Simulation summary

| Compound | Symmetry | experimental value | Theory | Remark | Result |
|---|---|---|---|---|---|
| chalcopyrite cadmium silicon arsenide | I4̄2d | - | r2SCAN | - | lattice thermal conductivity along the a axis at room temperature from the Boltzmann transport equation with r2SCAN 7.89 W m-1 K-1; b-axis κl at room temperature obtained by solving the BTE with the r²SCAN functional 7.89 W m-1 K-1; c-axis κ_lat at room temperature from first-principles Boltzmann transport (r²SCAN) 7.04 W m-1 K-1; phonon mean-free-path at a normalised accumulated thermal conductivity of 0.5 at room temperature (Peierls–Boltzmann equation, r²SCAN) 234.3 nm; κL (avg., isotopically pure, 300 K, r2SCAN-BTE) 7.71 W m-1 K-1; τ_4ph⁻¹/τ_tot⁻¹ for heat-carrying modes (r2SCAN-BTE, T = 300 K) 14.5 % |
| columbite-type magnesium metavanadate | Pbcn | - | r2SCAN | - | lattice thermal conductivity along the a axis at room temperature from the Boltzmann transport equation with r2SCAN 4.39 W m-1 K-1; b-axis κl at room temperature obtained by solving the BTE with the r²SCAN functional 3.70 W m-1 K-1; c-axis κ_lat at room temperature from first-principles Boltzmann transport (r²SCAN) 7.05 W m-1 K-1; phonon mean-free-path at a normalised accumulated thermal conductivity of 0.5 at room temperature (Peierls–Boltzmann equation, r²SCAN) 18.7 nm; κL (avg., isotopically pure, 300 K, r2SCAN-BTE) 5.10 W m-1 K-1; τ_4ph⁻¹/τ_tot⁻¹ for heat-carrying modes (r2SCAN-BTE, T = 300 K) 5.0 % |
| Bi₄CdO₉ | P2/c | - | r2SCAN | - | lattice thermal conductivity along the a axis at room temperature from the Boltzmann transport equation with r2SCAN 1.28 W m-1 K-1; b-axis κl at room temperature obtained by solving the BTE with the r²SCAN functional 1.22 W m-1 K-1; c-axis κ_lat at room temperature from first-principles Boltzmann transport (r²SCAN) 1.46 W m-1 K-1; phonon mean-free-path at a normalised accumulated thermal conductivity of 0.5 at room temperature (Peierls–Boltzmann equation, r²SCAN) 13.3 nm; κL (avg., isotopically pure, 300 K, r2SCAN-BTE) 1.31 W m-1 K-1; τ_4ph⁻¹/τ_tot⁻¹ for heat-carrying modes (r2SCAN-BTE, T = 300 K) 13.1 % |
| ThSiO4 | P21/c | - | r2SCAN | - | lattice thermal conductivity along the a axis at room temperature from the Boltzmann transport equation with r2SCAN 4.35 W m-1 K-1; b-axis κl at room temperature obtained by solving the BTE with the r²SCAN functional 3.68 W m-1 K-1; c-axis κ_lat at room temperature from first-principles Boltzmann transport (r²SCAN) 4.05 W m-1 K-1; phonon mean-free-path at a normalised accumulated thermal conductivity of 0.5 at room temperature (Peierls–Boltzmann equation, r²SCAN) 27.2 nm; κL (avg., isotopically pure, 300 K, r2SCAN-BTE) 3.86 W m-1 K-1; τ_4ph⁻¹/τ_tot⁻¹ for heat-carrying modes (r2SCAN-BTE, T = 300 K) 5.4 % |
| Ca2Zr7O16 | R-3 | - | r2SCAN | - | lattice thermal conductivity along the a axis at room temperature from the Boltzmann transport equation with r2SCAN 4.72 W m-1 K-1; b-axis κl at room temperature obtained by solving the BTE with the r²SCAN functional 4.72 W m-1 K-1; c-axis κ_lat at room temperature from first-principles Boltzmann transport (r²SCAN) 4.54 W m-1 K-1; phonon mean-free-path at a normalised accumulated thermal conductivity of 0.5 at room temperature (Peierls–Boltzmann equation, r²SCAN) 30.9 nm; κL (avg., isotopically pure, 300 K, r2SCAN-BTE) 4.67 W m-1 K-1; τ_4ph⁻¹/τ_tot⁻¹ for heat-carrying modes (r2SCAN-BTE, T = 300 K) 5.8 % |
| GeSi₂Te₆ | C2/c | - | r2SCAN+rVV10 | - | lattice thermal conductivity along the a axis at room temperature from the Boltzmann transport equation with r2SCAN 1.10 W m-1 K-1; b-axis κl at room temperature obtained by solving the BTE with the r²SCAN functional 0.79 W m-1 K-1; c-axis κ_lat at room temperature from first-principles Boltzmann transport (r²SCAN) 0.86 W m-1 K-1; phonon mean-free-path at a normalised accumulated thermal conductivity of 0.5 at room temperature (Peierls–Boltzmann equation, r²SCAN) 21.2 nm; κL (avg., isotopically pure, 300 K, r2SCAN-BTE) 0.93 W m-1 K-1; τ_4ph⁻¹/τ_tot⁻¹ for heat-carrying modes (r2SCAN-BTE, T = 300 K) 10.9 % |
| Ca₆ThO₈ | Fm3̄m | - | r2SCAN | - | lattice thermal conductivity along the a axis at room temperature from the Boltzmann transport equation with r2SCAN 4.68 W m-1 K-1; b-axis κl at room temperature obtained by solving the BTE with the r²SCAN functional 4.68 W m-1 K-1; c-axis κ_lat at room temperature from first-principles Boltzmann transport (r²SCAN) 4.68 W m-1 K-1; phonon mean-free-path at a normalised accumulated thermal conductivity of 0.5 at room temperature (Peierls–Boltzmann equation, r²SCAN) 39.7 nm; κL (avg., isotopically pure, 300 K, r2SCAN-BTE) 4.69 W m-1 K-1; τ_4ph⁻¹/τ_tot⁻¹ for heat-carrying modes (r2SCAN-BTE, T = 300 K) 9.5 % |
| spinel cobalt ferrite | Fd3̄m | thermal conductivity = 6.28 W/(m K) (inverse spinel, 298 K, approximate value) | r2SCAN | without scattering by electrons or spins | lattice thermal conductivity along the a axis at room temperature from the Boltzmann transport equation with r2SCAN 14.85 W m-1 K-1; b-axis κl at room temperature obtained by solving the BTE with the r²SCAN functional 14.85 W m-1 K-1; c-axis κ_lat at room temperature from first-principles Boltzmann transport (r²SCAN) 14.85 W m-1 K-1; κL (avg., isotopically pure, 300 K, r2SCAN-BTE) 14.87 W m-1 K-1; highest principal lattice thermal conductivity (LTC) at room temperature from an r2SCAN phonon BTE calculation 14.85 W m-1 K-1 |